HfVSi [P4/nmm]
functional: PBEsol+DMFT
remark: doubtful: differences from other cells or methods may come from unequal k-meshes, smearings or other settings
quasiparticle mass enhancement 1/Z: 1.185

NiLaO2 [P4/mmm, No. 123], (100) in-plane biaxial strain of -2%
functional: PBEsol+DMFT
remark: doubtful: the differences between the cells may be largely numerical noise or rounding
quasiparticle mass enhancement 1/Z: 10.05